DFT results

- Nb$_2$Se$_9$ in P$\bar{1}$, No. 2: r²SCAN+rVV10 heat of formation -0.6 eV/atom